Simulation summary

Ir1 P1 Te1 (001) (P21/c, #14) (t_film = 9.1 Å) was studied in TPSS, where its WF equals 4.56 eV.

Si1 W2 (010) (Fddd, #70) (t_film = 8.4 Å) was studied in HSE, where its WF equals 4.26 eV.

Within HISS+SOC, Ga1 Mg2 Pt1 Sr1 (100) (I4mm, #107) (t_film = 4.4 Å) is found to have a WF of 2.78 eV.

Within GGA-PBEsol, Al4 Ir3 Pt1 (110) (P4/mmm, #123) (t_film = 8.2 Å) is found to have a WF of 5.11 eV.

The (100) surface of Mg4CuZn (I422) (13.1 Å film) was studied in mBEEF, where its WF equals 3.57 eV.

The (311) surface of Sr2Rh (Fm-3m) (10.9 Å film) was studied in WC (remark: doubtful: the cells may differ in a second way, such as a distortion that only some of them made, so their differences needn't come from the stated change), where its WF equals 2.43 eV.

Within GGA-PBEsol, a neutral Se-on-Cu antisite in a sheet of Cu2 Sb2 Se5 (supercell size: 36 atoms) (remark: doubtful) is found to have a WF of 5.36 eV.

Within TM, Ba2 Pd1 Pt1 (100) (P21/m, #11) (t_film = 11.4 Å) is found to have a WF of 2.67 eV.